| crystal | space group | system | method | remark | result |
|---|---|---|---|---|---|
| substitutional nitrogen impurity (N_O) in amorphous Ga₂O₃ | - | in place of an O atom that had three Ga nearest neighbors at 1.84, 1.84 and 1.91 Å | HSE06 | a learned potential made the glass; not checked against measurements, and a related check on crystals missed; a single hole may be bound too weakly; one site in one model; may include the glass's own relaxation | U_eff 0.83 eV |
| amorphous In-Ga-Zn oxide (In:Ga:Zn = 3:1:2) | - | O atom (neighbours Ga at 1.87 Å (which has 4 O), In at 2.21 Å (5 O), In at 2.34 Å (5 O), In at 2.52 Å (6 O); 2.53 Å from the defect) at an O vacancy holding one H (charge +1; as H on metal; the missing O was bonded to 2 In, 1 Ga and 1 Zn; nearest metals Zn at 2.0 Å, In at 2.1 Å, Ga at 2.3 Å, In at 2.5 Å and Zn at 3.2 Å) | r2SCAN | such values missed their lab check; a learned potential made the glass | ¹⁷O quadrupole coupling C_Q (eQV_zz/h) -2.32 MHz; EFG tensor asymmetry 0.54 |
| reaction Ru(C2H5)Cp(CO)* → Ru(C2H5)(Cp)* + CO* on Ru(10-15) | - | - | harmonic transition-state theory on optB88-vdW//rev-vdW-DF2 | the same calculation in rev-vdW-DF2 missed its lab check on barriers; the barrier may be far too high, as the path may not begin at the reactant's lowest pose | log10 of the forward rate constant in s⁻¹ at 200 °C 7.5; log10 of the forward rate constant in s⁻¹ at 300 °C 8.5; log10 of the forward rate constant in s⁻¹ at 400 °C 9.1; lg(k_rev/s⁻¹) at 300 °C, site-normalised, unit coverages 8.0 |
| ScPdZn | #63 | r2SCAN cell and atomic positions, with b > c > a | r2SCAN with spin–orbit coupling | - | areal ballistic conductance for transport normal to the (001) plane 0.585 ×10¹⁵ S/m²; areal ballistic conductance for transport normal to the (100) plane 0.662 ×10¹⁵ S/m²; areal ballistic conductance for transport normal to the (010) plane 0.554 ×10¹⁵ S/m²; areal ballistic conductance for transport normal to the (110) plane 0.656 ×10¹⁵ S/m²; areal ballistic conductance for transport normal to the (101) plane 0.603 ×10¹⁵ S/m²; areal ballistic conductance for transport normal to the (011) plane 0.553 ×10¹⁵ S/m² |
| asymmetric 40.5° grain boundary (5 -14 3)/(-5 -13 6) (Σ23) in bcc W | - | - | r2SCAN | - | radius of the largest empty sphere, measured to the nearest nucleus 2.15 Å |
| gas-phase electron-impact dissociative ionization Se(CF₃)Cl + e⁻ → CF₃⁺ + SeCl + 2e⁻ | - | - | B2GP-PLYP-D3(BJ)//ωB97X-D3(BJ) | not checked against measurements | thermodynamic threshold energy at 0 K 11.49 eV |
| two-atom system of uncharged Ca and Mn in free space | - | lowest state found, E(AB) − E(A) − E(B) | scalar-relativistic r2SCAN | not checked against measurements | V(r = 1.8 Å) 1.924 eV; V(r = 2 Å) 1.016 eV; V(r = 2.2 Å) 0.575 eV; V(r = 2.4 Å) 0.261 eV; V(r = 2.6 Å) -0.108 eV; V(r = 2.8 Å) -0.263 eV |
| decomposition of adsorbed Mo(NH₃)(CO)₅ to adsorbed Mo(NH₃)(CO)₄ and CO over the Mo/N-terminated (001) surface of β-Mo₂N | - | - | RPBE//rev-vdW-DF2 | an earlier saddle may be higher; the saddle is mainly another motion than the bond's breaking | barrier height from the adsorbed reactant to the transition state 0.36 eV |
| H_i in a-In-Ga-Zn-O (In:Ga:Zn = 2:1:3) | - | 162-atom supercell, sample 2, EF at the CBM, referenced to ½H₂ | DD-PBE0 | a learned potential made the glass; not checked against measurements | formation energy E^f[X^q] of the lowest-energy site, q = +1 -0.96 eV; minimum formation energy across sites in the -1 charge state, excluding non-hydride configurations at -1 0.32 eV |
| Ta₅Ge₃B | #193 | at the r2SCAN equilibrium geometry | LAK | - | areal ballistic conductance for transport normal to the (0001) plane 0.554 ×10¹⁵ S/m²; areal ballistic conductance for transport normal to the (101̄0) plane 0.410 ×10¹⁵ S/m²; areal ballistic conductance for transport normal to the (112̄0) plane 0.414 ×10¹⁵ S/m²; areal ballistic conductance for transport normal to the (101̄1) plane 0.495 ×10¹⁵ S/m² |
| alpha-quartz SiO2 | P3221 | Al on Si's site next to C on O's site, charge +3, atom: O with 1 C at 1.12 Å, part of the defect | HSE06 ΔSCF on r2SCAN geometries | such values missed their lab check | O 1s XPS chemical shift relative to the defect-free host 6.97 eV |
| dissociation of adsorbed RhCl(CO)₂ to adsorbed RhCl(CO) and CO on the Rh(111) surface with NH preadsorbed at a coverage of 6.0 nm⁻² | - | A = 1.01 nm² | r2SCAN+rVV10//rev-vdW-DF2 | the same calculation in rev-vdW-DF2 missed its lab check on clean surfaces' barriers; the layer rearranges into a higher form than its reference, and a lower one may exist; the slab's lower magnetic state isn't used | barrier height from the adsorbed reactant to the transition state 0.42 eV; apparent activation barrier, referenced to the gas-phase reactant -3.18 eV; transition-state energy relative to that on the clean surface, both referenced to the gas phase 0.65 eV |
| Si(100)-(2×1):H,OH with one of each on every dimer and all OH along the same edge of the row | - | O atom (in C3H6O2; bonded to H and C) of reacted EtCOOH (inserted into a surface Si-Si bond), coverage = 0.85/nm2 | HSE06 ΔSCF on r2SCAN+rVV10 geometries | other products may be lower | O 1s XPS binding energy referred to the vacuum level of the surface before adsorption and calibrated to a single measured peak 537.16 eV |
| ZnInGaO₄ | #160 | Nb-on-Zn substitution | HSE06 | this charge state isn't settled | d_min(Nb–O), q = +3 1.86 Å; magnitude of the Nb displacement from its lattice site for defect charge +3 0.03 Å |
| amorphous Si₂₈B₆P₄O₇₅ (BPSG, 3 B : 2 P : 14 Si) | - | one HF molecule, bottleneck in one cell, ring of 5 Si + 1 B + 1 P + 7 O, center 2.23 Å from the closest atom of the pristine glass, closest contact d(H–O) = 1.66 Å | rev-vdW-DF2 on r2SCAN+rVV10 geometries | not checked against measurements; the glass is a bond-switching model; for the intact gas, which may also react with the glass | activation energy for permeation, from the gas phase to the top of the easiest path through the glass -0.04 eV; Ea for diffusion (highest transition state on the easiest route through the glass vs. the most stable site) 0.57 eV |
| WO3 | P21/c | Ge on W's site | r2SCAN | this charge state isn't settled | net atomic charge of Ge from Bader analysis, defect charge state -3 2.64 e |
| non-polar orthorhombic (Pbcn) HfO2 with Al on 12.5% of the cation sites, Ti on 6.25% of the cation sites and compensating vacancies on 3.12% of the O sites | - | stress-free, one quasi-random Hf26Al4Ti2O62 cell | r2SCAN | not checked against measurements | shortest pseudocubic lattice parameter 4.845 Å; intermediate pseudocubic lattice constant 5.156 Å; longest cell edge in the pseudocubic setting 5.650 Å |
| O in place of one Al atom 5.5 Å below the Al-terminated γ-TiAl(110) surface | - | indices of the four-atom cell, O relaxes off the site | BEEF-vdW on rescaled rev-vdW-DF2 geometries | the same calculation in rev-vdW-DF2 missed its lab check on pure metals | substitution energy of O for Al (O referenced to gas-phase H₂O minus H₂, Al to solid Al) 0.68 eV |
| CuAl | C2/m | randomly placed Cu atoms on Al sites, 12.0 per 100 lattice sites, or 24% of the Al sites, atoms at rest, averaged over directions | r2SCAN + Kubo-Greenwood on PBEsol geometries | not checked against measurements; a cell changed shape, which a film might not allow | ρ0 22.9 uOhm cm; residual resistivity per unit defect concentration 1.9 μΩ cm per % of sites |
| reaction Zn(N(CH3)2)(C2H5)* → Zn(C2H5)* + N(CH3)2* on Mo(110) | - | - | r2SCAN+rVV10//rev-vdW-DF2 | this method puts whole depositions too far uphill | reaction energy at infinite separation of the adsorbed species -0.45 eV |
| GaN | #186 | O substituting for N at the I2 intrinsic stacking fault on (0001), net charge +1 e | r2SCAN | not checked against measurements | dopant segregation energy at the site closest to the fault plane, taken from the side of the polar fault with the lower dopant energy, negative values meaning segregation is favored 0.084 eV; minimum segregation energy over sites near the planar fault, for the side of the polar fault on which the defect has the lower energy, negative if bound to the fault 0.004 eV |
| (1̄11)-oriented monoclinic HfO₂ after surface hydroxylation (2.3 × 10¹⁴ terminal and 2.3 × 10¹⁴ bridging OH groups/cm²) | - | surface Hf atom (bonded to 6 O, and to O of the adsorbate; 1.8 Å below the adsorbate-free surface's top heavy atom) beside intact adsorbed tBuCOOH, coverage = 0.76/nm2 | r2SCAN ΔSCF on r2SCAN+rVV10 geometries | its lab check passed, but had no case like this; at best metastable, as a reacted form is lower; less sure for a transition metal in a compound | Hf 4f7/2 relative binding energy (substrate line set to zero) 0.21 eV; Hf 4f7/2 initial-state shift vs. the substrate line 0.16 eV; Hf 4f7/2 core-level shift from the substrate line (final-state part only) 0.05 eV |
| aqueous cleavage of the Ge-H bond of GeH(GeH3)2-H (a cluster model of germanium) by water (helped by H3PO4) | - | 3 additional explicit water molecules, 1 M etchant, direct pathway without adduct formation | PBE0-D3(BJ)/SMD//B3LYP-D4 | this method missed its lab check; the change with temperature is unreliable; ωB97M-V's barriers for Ge and SiGe are far above those from measured etch rates | log10 of the Eyring rate constant per bond (s⁻¹) at 80 °C and 1 M etchant -11.1; log10 of the Eyring rate constant per bond (s⁻¹) at 160 °C and 1 M etchant -8.5 |
| clean TiN(100) surface | - | reaction MoO2Cl2 → MoO2Cl* + Cl* at a full inhibitor layer of aniline (bound by aniline → C6H6N* + ½ H2; 4.5 per nm²), less one molecule per cell,, cell footprint 1.78 nm², gas pressure set to 10 Pa | transition-state theory on rev-vdW-DF2//r2SCAN+rVV10 | not checked against measurements; with estimated vibrations | activation energy of the reaction from the adsorbed state, from the local Arrhenius slope at 400 °C 0.78 eV; log k (base 10, k in s⁻¹) for the surface reaction from the adsorbed state at 400 °C 7.4; log10 kr (reverse reaction, kr in s⁻¹) at 400 °C 12.2; log10 of the one-way (forward) rate per site in s⁻¹ at 400 °C, with no reverse reaction 4.2 |